When nickeline (NiAs) is calculated with DFT-PBEsol, the cell parameter a is 3.600 Å, the cell parameter along the c axis is 4.940 Å, the density ρ is 8.003 g/cm3 and the average nearest-neighbour interatomic distance is 2.418 Å. When NiAs (P63/mmc) is measured, a = 3.62, c = 5.04 Å (NiAs type) and the density is 7.77 g/cm³ (hexagonal, 298 K).